Cd<sub>2</sub>EuI<sub>6</sub> (R-3m, No. 166) | r2SCAN+rVV10 (remark: without scattering by spins) | r2SCAN-BTE orientationally averaged lattice thermal conductivity at room temperature in the isotopically pure limit 0.80 W/m·K
In<sub>5</sub>As<sub>3</sub>S<sub>3</sub> (Pmm2, No. 25), temperature: 300 | r²SCAN | r2SCAN-BTE orientationally averaged lattice thermal conductivity at room temperature in the isotopically pure limit 5.27 W/m·K | r2SCAN BTE 4ph share of heat-carrying phonon scattering at room temperature 26.9 % | mean free path above which phonons carry half of the heat at room temperature (Boltzmann transport, r²SCAN) 115.9 nm